DFT results

crystal, system, method, remark, result
monoclinic HfO2(-111) hydroxylated to 2.3 OH/nm² at terminal sites and 2.3 OH/nm² at bridging sites, "reaction Hf(NMe2)4 → Hf(NMe2)3* + NMe2* (Hf(NMe2)4 = tetrakis(dimethylamido)hafnium) at a full inhibitor layer of aniline (bound by aniline + OH* → C6H6N* + H2O; 4.6 per nm²), less one molecule per cell,, 1.31 nm² slab cell, gas phase at 10 Pa", transition-state theory on ωB97M-V//r²SCAN+rVV10, "not checked against measurements; from a constrained structure, not a true saddle; the final products' energy is unknown; with estimated vibrations", "log10 of the net rate per site in s⁻¹, ignoring competing reactions (150 °C) -46.6; log10 of the net rate per site in s⁻¹, ignoring competing reactions (250 °C) -39.4; log10 of the net rate per site in s⁻¹, ignoring competing reactions (350 °C) -34.5"
clean TiN(100), "reaction [C2H5S]* + MoCl5 → Cl* + [C2H5S]MoCl4* at a full inhibitor layer of ethanethiol (bound by EtSH → C2H5S* + ½ H2; 5.0 per nm²), cell footprint 1.78 nm²", rev-vdW-DF2//r²SCAN+rVV10, not checked against measurements; in the adsorbed product the ligand only bridges to the surface; other bonds change too, reaction energy (from the separated reactants to the adsorbed products) -1.99 eV